Simulation summary

## a-In-Ga-O (cation ratio In:Ga = 1:2), O atom (bonded to 3 Ga; 2.75 Å from the defect) at an O vacancy holding one H (charge -1; as H on metal; the missing O was bonded to 2 In and 1 Ga; nearest metals Ga at 1.6 Å, In at 2.4 Å, In at 2.5 Å, Ga at 3.2 Å and Ga at 3.4 Å)
LAK on r2SCAN geometries results
remark: such values missed their lab check; a learned potential made the glass; metals trap two of the electrons, and in HSE06 such forms are almost never as stable as charge +1; includes a lasting rearrangement of the glass
¹⁷O quadrupolar coupling constant C_Q: 5.40 MHz

## amorphous In-Ga-Zn oxide (In:Ga:Zn = 2:3:1), O atom (bonded to 2 In and 2 Ga; 3.45 Å from the defect) at interstitial H (charge +1; as a hydroxyl; nearest metals Ga at 2.5 Å, In at 2.6 Å, Ga at 2.7 Å, In at 2.9 Å and Ga at 2.9 Å)
HSE06 on r2SCAN geometries results
remark: such values missed their lab check; a learned potential made the glass
¹⁷O quadrupolar coupling constant C_Q: 2.47 MHz

## amorphous InGaZnO_x (In/Ga/Zn molar ratio 3/2/1), O atom (bonded to 2 In and 1 Ga; 3.74 Å from the defect) at an O vacancy holding one H (charge -1; as H on metal; the missing O was bonded to 3 In; nearest metals In at 1.9 Å, In at 2.0 Å, In at 2.4 Å, In at 3.0 Å and Ga at 3.5 Å)
r2SCAN results
remark: such values missed their lab check; a learned potential made the glass; metals trap two of the electrons, and in HSE06 such forms are almost never as stable as charge +1; the sign means little, as η is near 1
¹⁷O quadrupolar coupling constant C_Q: 5.42 MHz
quadrupolar asymmetry: 0.92